## bare NiAl(110), surface Ni atom (bonded to 6 Al and 3 Ni, and to C of the adsorbate; level with the adsorbate-free surface's top heavy atom; one of 2 alike) beside intact adsorbed CF, coverage 1.08 per nm²
PBEsol ΔSCF on r2SCAN+rVV10 geometries results
remark: its lab check passed, but had no case like this; at best metastable, as a reacted form is lower
core-level Ni 2p3/2 binding energy (from the Fermi level, calibrated to one measured line): 852.83 eV
core-level Ni 2p3/2 binding-energy shift (relative to the substrate's own line): -0.04 eV

## the gas-phase dissociative ionization e⁻ + SH(NMe2) → SH⁺ + NMe2 + 2 e⁻
CCSD(T)//ωB97X-D3(BJ) results
remark: not checked against measurements
thermochemical threshold energy at 0 K: 12.87 eV

## an O vacancy near the interface of Al2O3 on 4H-SiC(0001), 2.2 Å into the amorphous Al2O3 from interface 2, the C face, (000-1), of 4H-SiC against Al2O3, at a site bonded to 3 Al
r2SCAN meta-GGA results
remark: one site in one model; shallow levels aren't counted; includes a wider rearrangement of the stack; a lower structure may be missing
stable charge with the Fermi level at the VBM of 4H-SiC: 2 e
stable charge with the Fermi level at the CBM of 4H-SiC: 0.00 e

## amorphous oxide of In and Zn in the atomic ratio 1:1, O atom (bonded to 3 In and 1 Zn at 1.98 to 2.24 Å), defect-free, quenched sample 1
LAK on r2SCAN geometries results
remark: such values missed their lab check; a learned potential made the glass; the sign means little, as η is near 1
quadrupole coupling C_Q of ¹⁷O: -1.95 MHz

## amorphous multicomponent oxide with In, Ga and Zn cations in a mole ratio of 2:1:1, In atom (bonded to 6 O at 2.10 to 2.50 Å), defect-free, quenched sample 7
LAK on r2SCAN geometries results
remark: such values missed their lab check, which had only other elements; a learned potential made the glass
quadrupole coupling C_Q of ¹¹⁵In: 254 MHz

## indium nitride (P6_3mc), Ge_In at the (10-10) IDB* inversion domain boundary, charge +1
PBEsol on r2SCAN geometries results
remark: not checked against measurements
segregation energy (on the site nearest the fault plane, negative if bound): -0.013 eV
segregation energy (on the lowest site near the fault, negative if bound): -0.163 eV

## CH3N(C)CH2CN(CH2)CH3* + O* → CH3N(C)CH2CN(CH)CH3* + OH* step on the (111) surface of Ni
r2SCAN+rVV10//rev-vdW-DF2 results
remark: the same calculation in rev-vdW-DF2 missed its lab check
activation barrier from the separately adsorbed reactants: 1.11 eV

## H interstitial in a TiN(001)/amorphous Ta2O5/TiN(001) stack containing 5.2 additional O per nm², 2.4 Å from the electrode's outer plane at interface 1, 8.6×10¹³ per cm²
DFT (PBEsol) results
remark: one site in one model; only its sign was checked against measurements
shift of the electron barrier (positive if the effective work function rises): -0.09 eV